Calculated properties

A titanium dopant on a scandium site in ScOF (Fddd) (substitution level 1/8) was studied in PBEsol, where its net spin magnetization integrated over the cell equals 1 μB and its max. atomic spin moment m<sub>s</sub> equals 0.630 μB. A ruthenium dopant on a hafnium site in 1T-HfS<sub>2</sub> (P-3m1) (substitution level 1/9) was studied in LDA+SOC, where its net spin magnetization integrated over the cell equals 1.948 μB, its max. atomic spin moment m<sub>s</sub> equals 1.072 μB and its maximum absolute local orbital moment equals 0.100 μB. A cerium dopant on a strontium site in Sr<sub>2</sub>SnO<sub>4</sub> (P4<sub>2</sub>/ncm) (substitution level 1/8) was studied in r²SCAN (remark: doubtful: the moment doesn't fit the electron count, so bands are partly filled on this k-mesh), where its net spin magnetization integrated over the cell equals 1.249 μB and its max. atomic spin moment m<sub>s</sub> equals 0.984 μB. Fe substituting for Ga (site 1 of 2) in InGa2AlAs4 (Pmm2) (1 in 8) was studied in WC (remark: doubtful: the moment doesn't fit the electron count, so bands are partly filled on this k-mesh), where its net spin magnetization integrated over the cell equals 4.379 μB and its max. atomic spin moment m<sub>s</sub> equals 3.450 μB. Within r²SCAN, P substituting for Se in wurtzite MgSe (P63mc) (1 in 24) is found to have a net spin magnetization integrated over the cell of 1 μB and a max. atomic spin moment m<sub>s</sub> of 0.461 μB. Within rMS-RPBEl, a neutral O vacancy in OsTlO3 (R-3) (40-atom cell) is found to have a net spin magnetization integrated over the cell of 3.996 μB and a max. atomic spin moment m<sub>s</sub> of 1.247 μB. Co substituting for Te in gamma-TeO2 (P212121) (1 in 8) was studied in LDA+U, where its net spin magnetization integrated over the cell equals 5 μB and its max. atomic spin moment m<sub>s</sub> equals 3.088 μB. Within r2SCAN+D3(BJ), a titanium dopant on a bismuth site in AgP<sub>2</sub>BiS<sub>6</sub> (P-1) (substitution level 1/4) is found to have a net spin magnetization integrated over the cell of 1 μB and a max. atomic spin moment m<sub>s</sub> of 0.857 μB. Within r2SCAN+D3(BJ), Cl substituting for S (site 7 of 9) in Hf3Zr2S9Se (P3m1) (1 in 27) (remark: doubtful: the moment doesn't fit the electron count, so bands are partly filled on this k-mesh) is found to have a net spin magnetization integrated over the cell of 0.529 μB and a max. atomic spin moment m<sub>s</sub> of 0.076 μB. A neutral Ba vacancy (8-fold site) in NaBa2Ni3O6 (Fmmm) (24-atom cell) was studied in HSE06, where its net spin magnetization integrated over the cell equals 4 μB. Within HSE06, a neutral vacancy on the oxygen sublattice (site 1 of 2) in Ba<sub>2</sub>CaRuO<sub>6</sub> (I4/m) (30-atom host supercell) (remark: not the ground state) is found to have a net spin magnetization integrated over the cell of 8 μB and a max. atomic spin moment m<sub>s</sub> of 1.607 μB. Within r²SCAN, a silver dopant on a cadmium site in CdGeN<sub>2</sub> (I-42d) (10% Ag doping) is found to have a net spin magnetization integrated over the cell of 1 μB and a max. atomic spin moment m<sub>s</sub> of 0.273 μB. Within PBEsol+SOC, a titanium dopant on a vanadium site in HfV<sub>2</sub>WO<sub>10</sub> (P4) (substitution level 1/4) is found to have a net spin magnetization integrated over the cell of 1 μB, a max. atomic spin moment m<sub>s</sub> of 0.241 μB and a maximum absolute local orbital moment of 0.011 μB. An iridium dopant on a tungsten site in WO<sub>3</sub> (P4/nmm) (substitution level 1/8) was studied in LAK, where its net spin magnetization integrated over the cell equals 3 μB and its max. atomic spin moment m<sub>s</sub> equals 1.366 μB. Within PBEsol, a ruthenium dopant on a magnesium site in MgVO<sub>3</sub> (Cmcm) (substitution level 1/6) is found to have a net spin magnetization integrated over the cell of 6 μB and a max. atomic spin moment m<sub>s</sub> of 0.824 μB. A neutral vacancy on the cadmium sublattice (site 4 of 4) in Cd<sub>4</sub>HgZnS<sub>6</sub> (P3m1) (36-atom host supercell) was studied in r2SCAN+D3(BJ)-ATM (remark: doubtful: the moment doesn't fit the electron count, so bands are partly filled on this k-mesh), where its net spin magnetization integrated over the cell equals 0.721 μB and its max. atomic spin moment m<sub>s</sub> equals 0.098 μB. Neutral tantalum on the sodium site in NaBi<sub>2</sub>TaO<sub>6</sub> (R3) (40-atom host supercell) was studied in OFR2, where its net spin magnetization integrated over the cell equals 2 μB and its max. atomic spin moment m<sub>s</sub> equals 0.758 μB. P substituting for O in MoO2 (Fm-3m) (1 in 32) was studied in r²SCAN, where its net spin magnetization integrated over the cell equals 31 μB. Within LDA, Sn substituting for P (next to 4 In) in In3Ga4P4As3 (R3m) (1 in 12) (remark: doubtful: the moment doesn't fit the electron count, so bands are partly filled on this k-mesh) is found to have a net spin magnetization integrated over the cell of 0.553 μB and a max. atomic spin moment m<sub>s</sub> of 0.146 μB. Within PBEsol, N substituting for O (site 4 of 5) in MgZn4O5 (R3m) (6.67% N) (remark: doubtful: the moment doesn't fit the electron count, so bands are partly filled on this k-mesh) is found to have a net spin magnetization integrated over the cell of 0.750 μB and a max. atomic spin moment m<sub>s</sub> of 0.243 μB. Co substituting for Si (site 4 of 5) in SiC (P3m1) (1 in 20) was studied in r2SCAN+rVV10, where its net spin magnetization integrated over the cell equals 1 μB and its max. atomic spin moment m<sub>s</sub> equals 1.036 μB. A copper dopant on a tin site in LiNbO3-type ZnSnO<sub>3</sub> (R3c) (substitution level 1/8) was studied in PBEsol, where its net spin magnetization integrated over the cell equals 1 μB and its max. atomic spin moment m<sub>s</sub> equals 0.514 μB. A selenium dopant on a copper site (site 1 of 3) in Cu<sub>3</sub>Mo<sub>2</sub>O<sub>9</sub> (P-1) (substitution level 1/6) was studied in TASK, where its net spin magnetization integrated over the cell equals 2.991 μB and its max. atomic spin moment m<sub>s</sub> equals 0.574 μB. A copper dopant on an antimony site (5-fold site) in stibnite (Sb<sub>2</sub>S<sub>3</sub>) (substitution level 1/16) was studied in LDA+U (remark: doubtful: the moment doesn't fit the electron count, so bands are partly filled on this k-mesh), where its net spin magnetization integrated over the cell equals 1.733 μB and its max. atomic spin moment m<sub>s</sub> equals 0.372 μB.